aqueous species Co(C₂H₃O₂)₂(H₂O)₄⁺, octahedral, singlet, ligand bound by 2 carboxyl O; ligand, in any protonation state: acetate by B3LYP-D4/C-PCM with 12 explicit outer waters -> ⟨r(Co–O_carboxyl)⟩ 1.909 Å, average Co–Ow bond distance 1.927 Å, number of hydrogen bonds donated to outer-sphere water molecules 6, count of accepted hydrogen bonds from outer-sphere water 5